DFT results

Formula	Case	Method	Remark	Enthalpy relative to the P21/c structure [meV/atom]
rutile (TiO2)	at 10 GPa	DFT (PBEsol)	doubtful: it includes the strain energy of another functional's geometry	50.43